r2SCAN+rVV10 predicts that Cs4SCl2 (space group Cmmm) has a shear elastic modulus of 4 GPa and an elastic modulus (E) of 10 GPa. r2SCAN+rVV10 predicts that Cs8HgTl4In6 (space group R3c) has a B0 of 12 GPa. r²SCAN predicts that Li₂Cu₉NiGa₄S₁₆ (space group Pm) has a mean atomic volume of 18.2 A^3/atom. r²SCAN gives the Mg₆GeN₂Se (311) surface (space group Fm3̄m) (remark: may be polar) a specific surface energy of 1.37 J m⁻². r²SCAN gives the (101) surface of Zn2Ge2AsP3 (space group C2) a specific surface energy of 0.88 J m⁻². HSE06 gives Cs2YAuBi2 (space group Ibam) a calculated energy band gap of 1.50 eV. HSE06 gives BOF (space group Pca2₁) a calculated min. direct gap of 11.19 eV. r²SCAN predicts that Ga6GeAs4Te5 (space group Imm2) has a B0 of 44 GPa. r²SCAN predicts that Ti₅Pt₅GaGe₂Si₂ (space group I4̄m2) has a mass per unit volume of 9.51 g/cm3, a cohesive energy of the solid of 5.74 eV atom⁻¹ and a DOS(EF) of 0.468 per eV per atom. r²SCAN predicts that the Zr₆RuOs₂ (213) surface (space group I4/mcm) has a specific surface energy of 1.94 J m⁻². r2SCAN+rVV10 gives Cu₂ZnGe₅P₈ (space group C2) a mean atomic volume of 19.1 A^3/atom. PBEsol+U gives CoSO4 (space group Cmcm) a highest Γ-point phonon frequency without LO–TO splitting of 1199 cm⁻¹, a frequency of the most intense IR-active mode of 972 cm⁻¹, a fraction of the total IR intensity in the strongest line of 31 %, a maximum IR mode intensity of 1343 km/mol per formula unit and a volume-normalized sum of all IR mode intensities of 64.82 km/mol per Å³. r2SCAN+rVV10 gives the (010) surface of Zn4In2As3I5 (space group Pmm2) (another cut) (remark: may be polar) a specific surface energy of 0.61 J m⁻². r²SCAN gives MoSi₂ (space group Fddd) a ΔHf of -0.38 eV atom⁻¹. When MoSi2 (tetragonal, I4/mmm) is measured, the formation enthalpy is -131.8 kJ/mol (298 K). r²SCAN gives Ti₅VBe₂B₁₀ (space group Amm2) a mass per unit volume of 4.41 g/cm3, an energy above the convex hull of competing phases of 48 meV/atom, a cohesive energy of the solid of 6.33 eV atom⁻¹ and a DOS(EF) of 0.17 per eV per atom. r²SCAN gives Nd₄Zn₁₂PbSnGe₄ (space group Pmm2) a shear elastic modulus of 37 GPa and an elastic modulus (E) of 94 GPa. r²SCAN predicts that MnNiSi₄ (space group P4/mmm) has a mean atomic volume of 13.4 A^3/atom. Boltzmann equation in the hybrid HSE06 predicts that ZnBe₂Te₃ (space group Imm2) (temperature: 300) has a direction-averaged lattice thermal conductivity κ_lat at room temperature from the HSE06 phonon BTE of 21.46 W/(m·K), a lattice thermal conductivity along the least conductive direction at room temperature (BTE, HSE06) of 19.00 W/(m·K), a HSE06 Boltzmann-transport lattice thermal conductivity anisotropy (highest/lowest direction) at room temperature of 1.31, a mode-averaged relative phonon linewidth ⟨Γ/ω⟩ (HSE06 + BTE, 300 K) of 0.54 % and a proportion of lattice thermal conductivity due to interband phonon tunnelling at room temperature (Boltzmann transport, HSE06) of 0.38 %. r2SCAN+U+rVV10 predicts that MoOF₃ (space group Cm) has a magnetization M of 0.00 μB per atom. r²SCAN gives the NaSrCaGeN₃ (111̄) surface (space group C2/m) a specific surface energy of 0.85 J m⁻². r²SCAN gives wurtzite MgTe a hydrostatic charge constant (dh) of 0.0 pC/N, an algebraically smallest principal piezoelectric strain constant under a polar-axis field of -3.1 pC/N, a maximum shear piezoelectric coefficient of 9.1 pC/N, a highest piezoelectric coupling k² for thickness-shear vibration of 2.0 % and a clamped-film sensing figure of merit of 3.1 GV/m. r²SCAN predicts that MgHfO₂F₂ (space group Cmmm) has a shear elastic modulus of 73 GPa and an elastic modulus (E) of 187 GPa. r²SCAN predicts that the VO (010) surface (space group Pmmn) has a specific surface energy of 1.41 J m⁻². Boltzmann equation in r2SCAN gives zinc-blende AlP (space group F4̄3m) a coherence fraction κC/(κP + κC) at room temperature from r2SCAN BTE calculations of 0.00 %, a κL anisotropy (max/min) at room temperature from the r²SCAN phonon BTE of 1.00, a r2SCAN BTE phonon thermal conductivity κph in the direction of poorest heat conduction at room temperature of 106.48 W/(m·K), a mean phonon Γ/ω at room temperature (r2SCAN BTE) of 0.30 %, an average κL at room temperature (BTE, r2SCAN) of 106.48 W/(m·K) and a r²SCAN κl,avg at room temperature and grain size d = 20 nm of 14.7 W/(m·K). Experimentally, it has a thermal conductivity of 0.9 W/(cm K) (300 K). r²SCAN predicts that Lu4Ir7As6 (space group Im-3m) has a magnetization M of 0.00 μB per atom. PBEsol gives ScSiS (space group P3m1) (wavelength: 633, thickness: 10) a CIE 1976 colour parameter b* of -9, a CIE 1976 a,b chroma of 9, a total solar absorptance of a smooth, flat surface of 53 %, a light transmittance τv of a layer of thickness 10 nm under daylight illumination of 62 %, a width of the photon-energy interval showing hyperbolic behaviour of 0.00 eV and a ΔR between polarizations at 633 nm of 14 points. r2SCAN+U gives Cu₃Sc₂GaO₆ (space group P6₃/mcm) a mass per unit volume of 5.08 g/cm3 and an energy above the convex hull of competing phases of 30 meV/atom. PBEsol predicts that Sc3TiN3 (space group Cm) has a B0 of 173 GPa. r²SCAN predicts that ScRu₄Ge₄ (space group I4/mmm) has a ΔHf of -0.35 eV atom⁻¹. Boltzmann equation in PET-OMat, on a structure that the potential relaxed and DFT didn't predicts that Li3YZr3Ni4In3Bi (space group R3m) (temperature: 300) has a κC/(κP + κC) at room temperature (phonon BTE, ML potential) of 3.43 %, a fraction of the scattering of heat-carrying phonons arising from four-phonon (4ph) processes at room temperature in a Boltzmann transport calculation with a machine learning interatomic potential (MLIP) of 5.6 %, a phonon mean free path at which the normalized cumulative κL reaches 0.5 (BTE with an MLFF, T = 300 K) of 33.6 nm, a 300 K lattice thermal conductivity (LTC) along a from the Peierls–Boltzmann equation using a machine-learned potential of 4.03 W/(m·K), a lattice thermal conductivity κb at room temperature from BTE calculations with an ML potential of 4.03 W/(m·K) and a c-axis lattice thermal conductivity at room temperature from the Boltzmann transport equation with a machine-learned potential of 4.13 W/(m·K). r2SCAN+rVV10 predicts that ordered Hf₀.₅Zr₀.₅Cl₄ (space group C2) has a mass per unit volume of 3.62 g/cm3, an energy above the convex hull of competing phases of 33 meV/atom and a cohesive energy of the solid of 4.45 eV atom⁻¹. Boltzmann transport at a constant relaxation time (r2SCAN's bands fitted to HSE06's, with spin-orbit coupling) gives TaAs (space group P-6m2) a Fermi surface complexity factor at 600 K for a hole concentration of 10²⁰ cm⁻³ of 2.7.